Simulation summary

According to DFT-LDA, monoclinic Li2 Nb1 O6 Ta1 (C2, #5) (remark: doubtful) has an orientationally averaged effective hole mass (harmonic average) of 1.429 m_0.
According to DFT (PBEsol), monoclinic Co1 Ni1 O4 Pd2 (P2/m, #10) (under uniaxial strain of -4.5% in the [001] direction) has an electronic DOS in a window of about ±0.2 eV centered on the Fermi energy of 0.512 states/eV per atom, a spin polarization P close to the Fermi level of 55.01 %, a largest atomic spin magnetic moment of 0.635 Bohr magnetons and a longitudinal stress in uniaxial tension (+) or compression (−) of -13.97 GPa.
According to DFT (PBE), a two-dimensional crystal of Ga3 S1 Se2 (remark: doubtful) has an ionisation energy of 5.9 eV.
According to PBE+D3(BJ), TiPtS4 (P2/m) (remark: doubtful: the gap is so narrow that the bands may be inverted) has a me* of 0.41 m_0.